1. ScMnCoSi2 [P4/nmm]: r2SCAN shear modulus 92 GPa, modulus of elasticity in tension 229 GPa
2. Cu3Fe2O6 [Im-3m, no. 229]: r2SCAN+U shear modulus 58 GPa, modulus of elasticity in tension 150 GPa
3. MnBe2 [Fd-3m, no. 227]: r2SCAN shear modulus 156 GPa, modulus of elasticity in tension 315 GPa
4. Ta11Au2C9 [R-3m, no. 166]: r2SCAN shear modulus 130.9 GPa, modulus of elasticity in tension 340 GPa
5. Pt3HgCd2 [Cmcm]: r2SCAN shear modulus 48 GPa, modulus of elasticity in tension 131 GPa
6. Cu10In4Ga5AlS20 [P1, no. 1]: r2SCAN shear modulus 33 GPa, modulus of elasticity in tension 88 GPa
7. Ba2VO4 [I4/mmm]: r2SCAN+U shear modulus 51 GPa, modulus of elasticity in tension 131 GPa
8. ZnSn2VO6 [R3, no. 146]: r2SCAN+U shear modulus 68 GPa, modulus of elasticity in tension 181 GPa
9. TaNiP [P-62m]: r2SCAN shear modulus 94 GPa, modulus of elasticity in tension 249 GPa
10. TlInSiF6 [Fm-3m]: r2SCAN+rVV10 shear modulus 6 GPa, modulus of elasticity in tension 16 GPa
11. Hf2TiN2 [C2/m, no. 12]: r2SCAN shear modulus 133 GPa, modulus of elasticity in tension 331 GPa
12. WFe2Co9Ga4 [P4/mmm]: r2SCAN shear modulus 101 GPa, modulus of elasticity in tension 259 GPa